DFT results

Task: estimate the r²SCAN result for BaSn4P5 (R-3m).
Answer: magnetic moment 0.00 μ_B/atom

Q: What does r2SCAN+U+rVV10 give for InCrO3 (R3c) (remark: the magnetic order is undecided)?
A: The magnetic moment is 0.60 μ_B/atom.